Formula  Case  Theory  Remark  Trap energy ET − EV for the 0/-1 transition, with respect to the Si0.5Ge0.5 valence band [eV]  Trap energy ET − EV for the -1/-2 transition, with respect to the Si0.5Ge0.5 valence band [eV]
Si vacancy near the interface of coherently strained Si0.5Ge0.5 on a Si(001) substrate  2.0 Å from interface 1 into the Si, bonded to 4 Si atoms  TASK  one site in one model; a metastable level in HSE06; a nearby site is lower; a lower state of another sort isn't counted; the same calculation in HSE06 missed its lab check  0.16  0.06